First-principles data

Compound & Space group & Functional & Remark & Maximum zone-center phonon frequency (no LO-TO splitting) [cm^-1] \\
\hline
monoclinic CoCu4 & C2/m, #12 & PET-OMat-S (machine-learned potential) & without LO-TO splitting & 253 \\
rhombohedral ordered In0.2Ga0.4Al0.4Sb & R3m, #160 & PET-OMAD-S (machine-learned potential) & without LO-TO splitting & 319 \\
tetragonal LaPdRuSn2 & I-4m2, #119 & DFT-PBE & without LO-TO splitting & 207 \\
monoclinic Na2Ag3Cl5 & C2/m, #12 & DFT-PBEsol & without LO-TO splitting & 198 \\
MgCdZnTe3 & P63mc & PET-OMAD-S (machine-learned potential) & without LO-TO splitting & 275 \\
monoclinic Ti4CN3 & C2/m, #12 & SevenNet-0 (machine-learned potential) & without LO-TO splitting & 617 \\
MnCu5 & P2/m & SevenNet-0 (machine-learned potential) & without LO-TO splitting & 259 \\
orthorhombic IrMoO5 & Amm2, #38 & DFT-PBE & without LO-TO splitting & 871 \\
monoclinic ordered Cd0.5Zn0.5Cl2 & C2/m, #12 & PBE+D3(BJ) & without LO-TO splitting & 241 \\
orthorhombic ordered Zr0.2Ti0.8N & Immm, #71 & SevenNet-l3i5 (machine-learned potential) & without LO-TO splitting & 576 \\
CoNiAl2 & P21 & PET-OMat-S (machine-learned potential) & without LO-TO splitting & 396 \\
triclinic Cd3Br4Cl2 & P-1, #2 & PET-OMat-S+D3(BJ) (machine-learned potential) & without LO-TO splitting & 203 \\